Computed values

compound; symmetry; case; theory; remark; result
aqueous [Cu(CH4N2O)(H2O)2]⁺; -; "distorted T-shaped, singlet, ligand bound by 1 carbonyl O; ligand, in any protonation state: urea"; ωB97M-V/SMD//B3LYP-D4 with no outer waters; -; "HOMO level -8.879 eV; lowest virtual orbital energy εL (possibly a diffuse state) 0.475 eV; continuum solvation free energy ΔG_solv -269.4 kJ mol⁻¹; dipole moment (origin at the center of mass) 5.22 D"
formation of the [HfF2(OH)3(H2O)]⁻ anion by H⁺ release from aqueous [HfF2(OH)2(H2O)2]; -; -; DLPNO-CCSD(T)/CBS//B3LYP-D4 plus ωB97M-V/SMD solvation with no outer waters and a literature proton hydration energy; "the same calculation in ωB97M-V/SMD missed its lab check; the method's mean absolute error on like measurements is 4.4 log units"; acid dissociation exponent at 25 °C 8.5
Mo; Im-3m, no. 229; P on Mo's site at the coherent twin boundary on (112); r2SCAN; -; "net atomic charge of P from Bader analysis, site nearest the fault plane -1.04 e; shortest interatomic distance from P at the site adjacent to the fault plane (closest site) 2.68 angstrom; QTAIM charge of P at a site remote from the fault -1.04 e; dNN(P) far from the fault 2.707 angstrom; relaxation volume at a bulk-like site far from the fault plane -4.2 Å^3"
a-SiO2 (4.1 OH/nm²); -; Ga atom (bonded to 3 Cl, and to O of the surface) of intact adsorbed GaCl3, areal coverage of 0.69 per square nanometer; HSE06 ΔSCF on r2SCAN+rVV10 geometries; "its lab check passed, but had no case like this; one small patch, and a learned potential made the glass; the surface is metastable, as it has a lower form; its calibration, in a metal, may not carry over"; Ga 2p3/2 core-electron binding energy (CEBE) from the adsorbate-free substrate's vacuum level on a scale anchored to one measured line 1124.47 eV
an isolated pair of neutral Ge and Sn atoms; -; lowest electronic state found, relative to the separate atoms; scalar-relativistic Hartree-Fock; not checked against measurements; "potential energy of interaction with the atoms 0.7 Å apart 770.5 eV; potential energy of interaction with the atoms 0.8 Å apart 476.3 eV; potential energy of interaction with the atoms 0.9 Å apart 291.6 eV; potential energy of interaction with the atoms 1 Å apart 178.8 eV; potential energy of interaction with the atoms 1.1 Å apart 111.6 eV; potential energy of interaction with the atoms 1.2 Å apart 71.23 eV"
bare Ir(111); -; "C atom (in C9H15Pt; bonded to H, 2 C and Pt, and to Ir of the surface; one of 2 alike) of the adsorbed product of the step Pt(MeCp)Me3 → C9H15Pt* + H* (Pt(MeCp)Me3 dissociates at a C-H bond of the ring's methyl), coverage 0.98 per nm²"; RPBE ΔSCF on r2SCAN+rVV10 geometries; "not checked against measurements; the product may have lower forms"; core-level C 1s binding-energy shift (relative to C bonded to H, 2 C and Pt in gaseous Pt(MeCp)Me3, 1.43, 1.43 and 2.33 Å from its heavy neighbours, after adding the adsorbate-free surface's work function) 0.11 eV
gas-phase electron-impact dissociative ionization e + GeBr3I → GeBr2I⁺ + Br + 2e; -; -; r2SCAN-D4//ωB97X-D3(BJ); not checked against measurements; thermodynamic threshold energy at 0 K 10.94 eV
amorphous InGaZnO4 with a low mass density of 4.75 g cm⁻³; -; "Ga atom (with a share of the trapped electrons; neighbours O at 1.84, 1.88 and 1.88 Å; nearest metal In at 2.64 Å; 4.38 Å from the defect) at an O vacancy holding one H (charge -1; as H on metal; the missing O was bonded to 1 In, 1 Ga and 2 Zn; nearest metals Zn at 1.7 Å, Ga at 2.0 Å, Zn at 2.3 Å, In at 2.5 Å and Zn at 3.2 Å)"; LAK ΔSCF on r2SCAN geometries; "not checked against measurements; a learned potential made the glass; it may ionize in a larger cell; metals trap two of the electrons, and in HSE06 such forms are almost never as stable as charge +1; without the cell's charged background, about 0.2 eV higher per unit of positive charge"; EB(Ga 2p) − ⟨EB(Ga 2p, defect-free film)⟩ -1.06 eV
amorphous In-Ga-Zn-O (In:Ga:Zn = 4:1:1); -; 12 Ga atoms, sample 4, generated by quenching, no defect introduced; HSE06 on r2SCAN geometries; "such values missed their lab check; a learned potential made the glass"; "mean absolute ⁷¹Ga quadrupolar coupling constant C_Q over all sites 16.5 MHz; average absolute nuclear quadrupole coupling constant (C_Q) of ⁷¹Ga for the 3 sites with 4-fold oxygen coordination 24.7 MHz; average absolute nuclear quadrupole coupling constant (C_Q) of ⁷¹Ga for the 6 sites with 5-fold oxygen coordination 12.5 MHz; average absolute nuclear quadrupole coupling constant (C_Q) of ⁷¹Ga for the 3 sites with 6-fold oxygen coordination 16.2 MHz"
a (110) superlattice of rutile TiO2 and HfO2; -; 1 and 1 cation planes in turn, stress-free, space group Pm, the ideal rutile cell's axes a ≤ b, single domain at 0 K and fixed strain; r2SCAN+rVV10 with PBEsol's Born charges and ε∞; "this method missed its lab check; the cell is polar, so this may be a frozen ferroelectric's response; undoped rutile TiO2 comes out much too soft"; "mean zero-frequency dielectric permittivity ε(0) 64.1; static εr normal to the layers 42.1; static relative permittivity along the a axis 34.6; static relative permittivity along the b axis 34.6; static dielectric tensor component εcc 123"
amorphous In-Ga-Zn-O (In:Ga:Zn = 1:1:4); -; "Ga atom (with a share of the trapped electrons; neighbours O at 1.86, 1.88 and 1.93 Å; nearest metal Zn at 2.65 Å; 1.47 Å from the defect) at an O vacancy (charge 0; the missing O was bonded to 1 Ga and 2 Zn; nearest metals Ga at 1.5 Å, Zn at 1.7 Å, Zn at 1.7 Å, Zn at 3.4 Å and Zn at 3.4 Å)"; LAK ΔSCF on r2SCAN geometries; "not checked against measurements; a learned potential made the glass"; EB(Ga 2p) − ⟨EB(Ga 2p, defect-free film)⟩ -0.01 eV
aqueous conversion of [Cu(SO4)2(H2O)4]²⁻ (octahedral, doublet, ligand bound by 2 sulfuryl O) to [Cu(SO4)2(H2O)2]²⁻ (square pyramidal, doublet, ligand bound by 3 sulfuryl O); -; "balanced by liquid water; ligand, in any protonation state: sulfate"; ωB97M-V/SMD//B3LYP-D4 with no outer waters; not checked against measurements; ΔG° at 25 °C -7.3 kJ mol⁻¹
mitrofanovite Pt3Te4; -; cell and coordinates from the r²SCAN meta-GGA; r2SCAN with spin–orbit coupling + Boltzmann transport with a constant relaxation time; "the same calculation in r2SCAN missed its lab check on Hall coefficients for a constant mean free path; without dispersion, so weakly bound layers or chains may lie too far apart; so anisotropic that a polycrystal's value can lie far from the mean"; "ordinary RH at 295 K (H ∥ a, low-field limit, negative if electron-like) 4.75 ×10⁻¹⁰ m³/C; 295 K low-field ordinary Hall coefficient (B along c, electrons negative, holes positive) 5.33 ×10⁻¹⁰ m³/C; orientation-averaged normal Hall coefficient at 295 K (low field, negative for n-type conduction) 4.94 ×10⁻¹⁰ m³/C"
gas-phase dissociation Ir(MeCp)(C2H4) → Ir(MeCp) + C2H4; -; -; ωB97M-V//ωB97X-D3(BJ); not checked against measurements; bond strength (BDE, 0 K) 2.97 eV
bare ruthenium(0001); -; "tetrakis(dimethylamido)hafnium adsorbed on a full inhibitor layer of thiophene (bound by thiophene → C4H4S*; 2.5 per nm²), surface cell area 1.57 nm²"; transition-state theory on optB88-vdW//r2SCAN+rVV10; "not checked against measurements; with estimated vibrations"; "Arrhenius E_des for intact molecular desorption at 250 °C 1.17 eV; log10 k_des (k_des in s⁻¹) for desorption of the intact molecule at 150 °C 9.6; log10 k_des (k_des in s⁻¹) for desorption of the intact molecule at 250 °C 12.3"
amorphous In-Ga-Zn-O (In:Ga:Zn = 2:2:1); -; O atom (of those within 4 Å) whose 1s level changes most at interstitial H (charge -1); HSE06 on r2SCAN geometries; "such values missed their lab check; a learned potential made the glass; some sites aren't minima in HSE06; some sites include a lasting rearrangement of the glass; most sites probably have a lower form"; "mean absolute nuclear quadrupole coupling constant C_Q of oxygen-17 across the 3 sites bonded to 3 indium and 1 gallium neighbours 2.08 MHz; size of the quadrupole coupling C_Q of ¹⁷O (mean over the 3 sites where it's bonded to 4 In) 2.77 MHz; mean absolute nuclear quadrupole coupling constant C_Q of oxygen-17 across the 3 sites bonded to 1 indium and 2 gallium neighbours 5.15 MHz; size of the quadrupole coupling C_Q of ¹⁷O (mean over the 4 sites where it's bonded to 1 In, 1 Ga and 1 Zn) 4.68 MHz"
wurtzite AlN; -; O interstitial migration, path: the lowest for long-range travel within one plane, charge -2; PBEsol; not checked against measurements; "migration energy ΔEm 1.11 eV; migration volume (positive if pressure raises the barrier) 2.7 Å^3; biaxial strain sensitivity of the activation energy for migration, (001) plane, tension positive -63 meV/%; minimum strain derivative of the migration barrier over orientations, uniaxial stress along [100] (tensile strain positive) -77 meV/%; largest (most positive) strain coefficient of the migration energy among orientations, under uniaxial tension along [100] 26 meV/%"
ZnO (P63mc) with Zr on 1.39% of the Zn sites (5.9×10²⁰ cm⁻³); -; periodic array of neutral dopants, at the undoped r2SCAN lattice, no spin-orbit coupling; r2SCAN; the same calculation in HSE06 missed its lab check; "Burstein–Moss shift ΔEBM (undoped host, rigid bands, same electron concentration) 1.353 eV; Drude effective mass of the dopant-free host with as many conduction electrons, modelled with rigid bands 0.470 m0; unscreened plasma frequency ħω_p (rigid-band model of the undoped host, same electron density) 1.86 eV"
amorphous oxide of In and Ga in the atomic ratio 1:1; -; "Ga atom (bonded to 4 O; to 5 O without the defect; 3.56 Å from the defect) at interstitial H (charge +1; as a hydroxyl; nearest metals In at 2.7 Å, In at 2.7 Å, In at 2.7 Å, Ga at 3.0 Å and In at 3.3 Å)"; HSE06 on r2SCAN geometries; "such values missed their lab check; a learned potential made the glass"; ⁷¹Ga QCC (C_Q) 15.6 MHz
wurtzite Al0.75Sc0.25N with In on 16.7% of the cation sites; -; stress-free, one quasi-random Al28Sc12In8N48 cell; r2SCAN; the same calculation in r2SCAN+rVV10 missed its lab check; electromechanical coupling coefficient k_t² 11.6 %
a free-standing (110) film of 6 cation layers cut from tetragonal (P42/nmc) ZrO2; -; indexed on a 3.6 × 3.6 × 5.2 Å cell, at +3% biaxial strain, bare, held to its symmetry; one-shot HSE06 on r2SCAN+rVV10 orbitals and geometries; "not checked against measurements; keeps its phase only while its symmetry is held; the k-mesh can miss a band edge"; depth of the bulk conduction band minimum below the mean vacuum level of the two faces 2.86 eV
LaRh3Si2; P6/mmm, no. 191; cell and coordinates from the r²SCAN meta-GGA; HSE06 + Boltzmann transport with a constant mean free path; "the same calculation in r2SCAN missed its lab check; so anisotropic that a polycrystal's value can lie far from the mean"; "295 K Hall concentration (unsigned, from the mean Hall coefficient) 1.23 ×10²² cm⁻³; Hall mobility at 295 K normalized to a 1 nm mean free path 2.67 cm²/(V s)"
Ga2O3 with an amorphous structure; -; "Ga atom (neighbours O at 1.87, 1.87, 1.88 and 1.91 Å; nearest metal Ga at 2.91 Å; 5.19 Å from the defect) at interstitial H (charge 0; as a hydroxyl; nearest metals Ga at 2.2 Å, Ga at 2.6 Å, Ga at 2.7 Å, Ga at 2.7 Å and Ga at 2.7 Å)"; HSE06 on r2SCAN geometries; "a learned potential made the glass; this form is never the stable one in HSE06"; "s-orbital spin population in the atom's PAW sphere 0.002 electrons; on-site p spin magnetisation within the PAW radius 0.001 electrons; net spin of d character in the atom's projector augmented-wave sphere 0.001 electrons"
FeAl; Pm-3m, no. 221; antiphase boundary on (110), displacement vector 1/2[1-11]; r2SCAN; rough; normal displacement across the fault (positive for expansion) 0.12 angstrom